## 0/−1 couple [Cu(H₂P₂O₇)(H₂O)₅]/[Cu(H₂P₂O₇)(H₂O)₂]⁻ in water, with 3 H₂O released, ligand, in any protonation state: pyrophosphate
ωB97M-V/SMD//B3LYP-D4 with 12 explicit outer waters results
remark: the method's mean absolute error on like measurements is 0.19 V
standard reduction potential vs SHE: 0.09 V